DFT results

Task: estimate the r2SCAN result for ZrPN3 (C2/c).
Answer: isochoric specific heat at 298 K 0.475 J/(g K)

Q: What does r2SCAN give for BaNaBO3 (C2/m)?
A: The isochoric specific heat at 298 K is 0.496 J/(g K).

Q: What does r2SCAN give for MgLi2GeO4 (Pmn2_1)?
A: The isochoric specific heat at 298 K is 0.801 J/(g K).

Q: What does r2SCAN+U give for VNiF6 (P-1)?
A: The isochoric specific heat at 298 K is 0.725 J/(g K).

Task: estimate the r2SCAN result for CuSi2P3 (Cc).
Answer: isochoric specific heat at 298 K 0.576 J/(g K)

Task: estimate the r2SCAN+U+rVV10 result for MoSeCl3 (C2/c).
Answer: isochoric specific heat at 298 K 0.409 J/(g K)

Q: What does r2SCAN+rVV10 give for vacancy-ordered double perovskite Cs2TeBr6 (Fm-3m)?
A: The isochoric specific heat at 298 K is 0.252 J/(g K).

Task: estimate the r2SCAN+U result for CoZnSi2O6 (C2/c).
Answer: isochoric specific heat at 298 K 0.605 J/(g K)

Task: estimate the r2SCAN result for AlGaCu2Se4 (I-4).
Answer: isochoric specific heat at 298 K 0.345 J/(g K)

Q: What does r2SCAN give for Na3Y(CO3)3 (Ama2)?
A: The isochoric specific heat at 298 K is 0.776 J/(g K).

Task: estimate the r2SCAN+U result for VCaP4O12 (C2/c).
Answer: isochoric specific heat at 298 K 0.698 J/(g K)

Q: What does r2SCAN give for BaMg2S3 (Immm)?
A: The isochoric specific heat at 298 K is 0.485 J/(g K).

Task: estimate the r2SCAN+rVV10 result for VAg3Se3S (R3m).
Answer: isochoric specific heat at 298 K 0.290 J/(g K)

Task: estimate the r2SCAN result for orthorhombic SrH2.
Answer: isochoric specific heat at 298 K 0.461 J/(g K)

Q: What does r2SCAN give for GaZn2AgO4 (I-42m)?
A: The isochoric specific heat at 298 K is 0.431 J/(g K).

Task: estimate the r2SCAN result for Hf2LaF11 (Ibam).
Answer: isochoric specific heat at 298 K 0.422 J/(g K)